Computed values

Compound & Symmetry & Functional & Lowest zone-center optical phonon frequency (negative if imaginary) [cm⁻¹] \\
\hline
Ga2 In1 N3 & #139 & PBEsol & -123.4 \\
ScInGaN3 & P3m1 & PBE & 88.26 \\